Calculated properties

We ran r²SCAN on Al2 Au1 Ba1 Sn1 (#107) and found that its V_zz at the Ba nucleus is 5.39 ×10²¹ V/m², its barium electric field gradient (EFG) asymmetry parameter is 0.00, its Ba quadrupolar coupling constant C_Q (absolute value) is 30.7 MHz, its position of the highest-frequency peak in the barium NQR spectrum is 15.4 MHz, its V_zz at the Al nucleus is 2.37 ×10²¹ V/m² and its aluminum electric field gradient (EFG) asymmetry parameter is 0.12.
When B8 Ta3 V1 (#191) is calculated with r²SCAN, the B–B nearest-neighbor distance is 1.77 angstrom, the nearest-neighbour V–B distance is 2.31 angstrom and the nearest-neighbour Ta–B distance is 2.42 angstrom.
When TiTaCo2 (P4/mmm) is calculated with r²SCAN, the Ta quadrupolar coupling constant C_Q (absolute value) is 385 MHz, the position of the highest-frequency peak in the tantalum NQR spectrum is 82.5 MHz, the V_zz at the Co nucleus is -0.12 ×10²¹ V/m², the cobalt electric field gradient (EFG) asymmetry parameter is 0.00, the Co quadrupolar coupling constant C_Q (absolute value) is 1.18 MHz and the position of the highest-frequency peak in the cobalt NQR spectrum is 0.254 MHz.
When Ag6 Al5 (#2) is calculated with r²SCAN, the ε_2 at 3 eV excluding the intraband (Drude) term is 9.9 and the ε_2 at 5 eV excluding the intraband (Drude) term is 3.5.
We ran r2SCAN+rVV10 on Ag1 Br6 I1 K1 (#1) and found that its absolute local spin moment on Ag including SOC is 0.16 μ_B.
We ran r2SCAN+rVV10 on C12H11IO (#2) and found that its V_zz at the O nucleus is -18.8 ×10²¹ V/m², its oxygen electric field gradient (EFG) asymmetry parameter is 0.94, its O quadrupolar coupling constant C_Q (absolute value) is 11.6 MHz, its position of the highest-frequency peak in the oxygen NQR spectrum is 3.11 MHz, its V_zz at the I nucleus is 104 ×10²¹ V/m² and its iodine electric field gradient (EFG) asymmetry parameter is 0.11.
We ran r²SCAN on Al1 Co3 Ge3 Ni1 (#146) and found that its nearest-neighbour Co–Ge distance is 2.33 angstrom, its nearest-neighbour Ni–Ge distance is 2.36 angstrom and its nearest-neighbour Co–Al distance is 2.43 angstrom.
When Br7 Fe1 Zr1 (#7) is calculated with r2SCAN+U+rVV10, the magnetic moment is 0.00 Bohr magnetons per atom.
We ran r²SCAN on F2 O1 Pd2 (#141) and found that its r²SCAN energy gap without spin-orbit interaction is 1.21 eV.
When Ga4 Ge2 La3 (#12) is calculated with r²SCAN, the second-order elastic constant C46 is -3.8 GPa.
When Cu9 In1 Mg2 (#166) is calculated with r²SCAN, the Bader partial charge averaged over Mg sites is 1.57 e, the Bader partial charge averaged over Cu sites is -0.40 e and the Bader partial charge averaged over In sites is 0.48 e.
When BiCrSe3 (P21/m) is calculated with r2SCAN+rVV10, the average volume per atom is 25.0 Å3/atom.
We ran r²SCAN on Ca1 Mg9 Rh2 (#141) and found that its volume-normalized absorption cross section of a small nanosphere in water (400–700 nm) is 20 μm²/μm³ and its volume-normalized absorption cross section of a small nanosphere in water (700–1350 nm) is 3.8 μm²/μm³.
When Co2 Ge1 Y6 (#71) is calculated with r²SCAN, the average volume per atom is 24.6 Å3/atom.
We ran r2SCAN+U on Bi2 Cu1 Ir1 O8 (#65) and found that its absolute local spin moment on Cu including SOC is 0.66 μ_B, its absolute local spin moment on Ir including SOC is 0.51 μ_B and its net spin moment with SOC is 1.99 μB per formula unit.
We ran r²SCAN on La1 Ni1 Si3 (#107) and found that its V_zz at the La nucleus is 3.22 ×10²¹ V/m², its lanthanum electric field gradient (EFG) asymmetry parameter is 0.00, its La quadrupolar coupling constant C_Q (absolute value) is 16.1 MHz, its position of the highest-frequency peak in the lanthanum NQR spectrum is 3.44 MHz, its V_zz at the Ni nucleus is -0.67 ×10²¹ V/m² and its nickel electric field gradient (EFG) asymmetry parameter is 0.00.
When O21 S6 Sb2 (#2) is calculated with r2SCAN+rVV10, the second-order elastic constant C45 is -4.1 GPa, the second-order elastic constant C46 is -5.8 GPa and the second-order elastic constant C56 is -7.3 GPa.
When Au2 O11 Se4 (#15) is calculated with r2SCAN shifted to the HSE06 gap, the direct absorption onset at α = 1 μm⁻¹ is 3.31 eV, the calculated excess of the optical onset over the energy gap is 0.32 eV, the direct absorption onset at α = 10 μm⁻¹ is 3.46 eV, the linear absorption coefficient (direct transitions, 589 nm) is 0.00 per μm and the ideal solar cell efficiency η (thickness L = 0.5 μm, direct absorption) is 2.0 %.
When As6 Ca8 Sr1 (#148) is calculated with r2SCAN+rVV10, the shear modulus G is 21.6 GPa, the E-modulus is 55.2 GPa, the Poisson's ratio is 0.28, the density is 3.30 g/cm^3, the B is 38.3 GPa and the universal anisotropic index is 1.7.
When TlCuThSe3 (Cmcm) is calculated with GW (G0W0 from r2SCAN), the spectral weight of the quasiparticle peak at the VBM is 0.74 and the quasi-particle pole strength at the conduction band bottom is 0.78.
When Cl8 Li1 Na4 V1 (#65) is calculated with HSE06, the calculated band gap E_g is 3.06 eV.
We ran r2SCAN+rVV10 on C7H3N2NaO6 (#152) and found that its average volume per atom is 10.8 Å3/atom.
When C16H19BrO3 (#2) is calculated with r2SCAN+rVV10, the occupation n_2p per C atom is 2.8, the centre of gravity of the occupied C 2p states with respect to the top of the valence band is -4.47 eV, the occupation n_1s per H atom is 0.7, the centre of gravity of the occupied H 1s states with respect to the top of the valence band is -4.70 eV, the occupation n_2p per O atom is 4.5 and the centre of gravity of the occupied O 2p states with respect to the top of the valence band is -3.46 eV.
When Pt3 Sc4 Zn1 (#166) is calculated with r²SCAN, the average Bader volume of Sc is 10.5 Å^3, the average Bader volume of Pt is 27.3 Å^3 and the average Bader volume of Zn is 19.1 Å^3.
We ran r²SCAN on Ga1 Ni1 Pd1 Pt1 (#47) and found that its absolute local spin moment on Ni including SOC is 0.68 μ_B and its net spin moment with SOC is 0.85 μB per formula unit.
When AcSc(BO3)2 (R-3) is calculated with r²SCAN, the energy separation ΔE to the next valence band is 0.18 eV.
When Cr1 Ga2 Mn1 Ru4 (#123) is calculated with r²SCAN, the electronic DOS at the Fermi energy is 0.74 per eV per atom.
We ran r²SCAN on Ru-99 Moessbauer spectrometry of Ru5 Ta6 V1 (#65) and found that its average Mössbauer isomer shift (IS) referenced to ruthenium metal is 0.01 mm/s.
We ran r2SCAN+rVV10 on CaLa2Bi2 (P4/mbm) and found that its percentage of solar radiation absorbed by an opaque slab is 59 %, its visible transmittance T_vis at a film thickness of 10 nm is 35 %, its spectral width of the indefinite-permittivity range is 0.00 eV and its average interband contribution to Im(ε) in the 800–2500 nm range is 15.
We ran r²SCAN on Ag4 Al5 Zn2 (#12) and found that its shear modulus G is 44.9 GPa, its E-modulus is 116 GPa, its Poisson's ratio is 0.29, its density is 6.38 g/cm^3, its B is 90.5 GPa and its universal anisotropic index is 0.74.
We ran r²SCAN on Cu1 P2 Sn1 (#122) and found that its volume-normalized absorption cross section of a small nanosphere in water (400–700 nm) is 12 μm²/μm³ and its volume-normalized absorption cross section of a small nanosphere in water (700–1350 nm) is 19 μm²/μm³.
We ran r²SCAN on Ge1 Pt1 Sc1 (#62) and found that its bare conduction-electron plasma energy E_p is 4.00 eV, its minimum unscreened plasma energy over polarizations is 3.42 eV, its lowest plasmon frequency is 16.86 eV, its percentage of solar radiation absorbed by an opaque slab is 49 %, its visible transmittance T_vis at a film thickness of 10 nm is 34 % and its spectral width of the indefinite-permittivity range is 0.00 eV.